DFT results

Task: estimate the r2SCAN-D4/SMD//B3LYP-D4 result for the aqueous reaction H3PO4 + H12N4O2Si4 (SMILES O[Si]1(O)N[SiH2]N[SiH2]N[SiH2]N1) → Si(OH)2(OP(O)(OH)2)(NHSiH2NHSiH2NHSiH2NH2) (in pure water, 1 M undissociated molecules, continuum solvation only) (remark: checked against only a few measurements).
Answer: ΔG of reaction (25 °C) -63.0 kJ mol⁻¹

Task: estimate the PBE0-D3(BJ)/SMD//B3LYP-D4 result for the aqueous reaction H3PO4 + Si(OH)3(OBF(OH)) → P(O)(OH)2(OBF(OH)) + Si(OH)4 (undissociated molecules at 1 mol/L in pure water, no explicit solvent) (remark: checked against only a few measurements).
Answer: ΔG of reaction (25 °C) 7.7 kJ mol⁻¹

Task: estimate the DLPNO-CCSD(T)/CBS//B3LYP-D4 plus ωB97M-V/SMD solvation result for the transformation of H2O plus SiH3(GeH3) into GeH3(OH) plus SiH4 under aqueous conditions (in pure water, 1 M undissociated molecules, continuum solvation only) (remark: checked against only a few measurements).
Answer: ΔG of reaction (25 °C) -4.5 kJ mol⁻¹

Q: What does r2SCAN-D4/SMD//B3LYP-D4 give for the aqueous reaction Si(OH)2(NH2)(N(SiH3)2) + H3PO4 → Si(OH)2(NH2)(OP(O)(OH)2) + SiH3(NHSiH3) (undissociated molecules at 1 mol/L in pure water, no explicit solvent) (remark: checked against only a few measurements)?
A: The ΔG of reaction (25 °C) is -52.6 kJ mol⁻¹.

Task: estimate the ωB97M-V/SMD//B3LYP-D4 result for the transformation of HF plus SiH(OH)(SiH3)(SnH3) into SiF(OH)(SiH3)(SnH3) plus H2 under aqueous conditions (in pure water, 1 M undissociated molecules, continuum solvation only) (remark: checked against only a few measurements; the continuum hydrates HF too weakly).
Answer: ΔG of reaction (25 °C) -108.0 kJ mol⁻¹ and reaction energy (electronic, no ZPE or thermal corrections) -103.9 kJ mol⁻¹

Q: What does ωB97M-V/C-PCM//B3LYP-D4 give for the aqueous reaction SiCl4 + HF → HCl + SiFCl3 (undissociated molecules at 1 mol/L in pure water, no explicit solvent) (remark: checked against only a few measurements)?
A: The ΔG of reaction (25 °C) is -45.4 kJ mol⁻¹.

Task: estimate the r2SCAN-D4/SMD//B3LYP-D4 result for the aqueous reaction H2O + Ga(OH)2(OGa(OH)2(H2O))(H2O) → Ga(OH)3(H2O) + Ga(OH)3(H2O) (in pure water, 1 M undissociated molecules, continuum solvation only) (remark: checked against only a few measurements).
Answer: ΔG of reaction (25 °C) 43.5 kJ mol⁻¹

Task: estimate the r2SCAN-D4/SMD//B3LYP-D4 result for the reaction HF + Sc(OH)2(OScF2(H2O))(H2O) → ScF3(H2O) + Sc(OH)3(H2O) in water (in pure water, 1 M undissociated molecules, continuum solvation only) (remark: checked against only a few measurements; the continuum hydrates HF too weakly).
Answer: ΔG of reaction (25 °C) -28.2 kJ mol⁻¹

Task: estimate the DLPNO-CCSD(T)/CBS//B3LYP-D4 plus ωB97M-V/SMD solvation result for the aqueous reaction HF + SiF3(SiH2OH) → SiHF3 + SiH2F(OH) (undissociated molecules at 1 mol/L in pure water, no explicit solvent) (remark: checked against only a few measurements; the continuum hydrates HF too weakly).
Answer: ΔG of reaction (25 °C) -162.2 kJ mol⁻¹

Task: estimate the ωB97M-V/SMD//B3LYP-D4 result for the reaction Si(OH)3(CH3) + H3PO4 → Si(OH)2(CH3)(OP(O)(OH)2) + H2O in aqueous solution (in pure water, 1 M undissociated molecules, continuum solvation only) (remark: checked against only a few measurements).
Answer: ΔG of reaction (25 °C) 0.2 kJ mol⁻¹ and reaction energy (electronic, no ZPE or thermal corrections) -18.5 kJ mol⁻¹

Task: estimate the r2SCAN-D4/SMD//B3LYP-D4 result for the transformation of SiF3(OSiH3) plus NH3 into SiF3(NH2) plus SiH3(OH) under aqueous conditions (in pure water, 1 M undissociated molecules, continuum solvation only) (remark: checked against only a few measurements).
Answer: ΔG of reaction (25 °C) 34.7 kJ mol⁻¹

Task: estimate the PBE0-D3(BJ)/SMD//B3LYP-D4 result for the aqueous reaction H3PO4 + Sc(OH)2(OScF(OH)(H2O))(H2O) → ScF(OH)(OP(O)(OH)2)(H2O) + Sc(OH)3(H2O) (in pure water, 1 M undissociated molecules, continuum solvation only) (remark: checked against only a few measurements).
Answer: ΔG of reaction (25 °C) -11.9 kJ mol⁻¹